Compound  Symmetry  Functional  Mean density of states in a window of roughly ±0.4 eV centred on E$_F$ [states/eV per atom]
ZrTi4N5  C2/m  r²SCAN  0.409